{"compound": "MgTi5Rh6", "space_group": "Immm", "method": "r2SCAN", "colour CIELAB (L*)": 73, "colour CIELAB (a*)": 0.00, "colour CIELAB (b*)": -3, "colour CIELAB (C*)": 3}
{"compound": "nickel cobalt gallium oxide (NiCoGaO4)", "space_group": "P4122", "method": "HSE06", "theoretical band gap [eV]": 3.38}